With HSE06 on r2SCAN geometries, we obtain for an O atom (bonded to 2 In and 1 Zn; 2.66 Å from the defect) at interstitial H (charge -1; as H on metal; nearest metals Zn at 1.6 Å, Zn at 1.7 Å, Ga at 2.7 Å, In at 2.9 Å and In at 3.3 Å) in amorphous InGaZnO₄ quenched at 3 K/ps (remark: such values missed their lab check; a learned potential made the glass; usually not the lowest form at this charge) a quadrupole coupling C_Q of ¹⁷O of 4.91 MHz.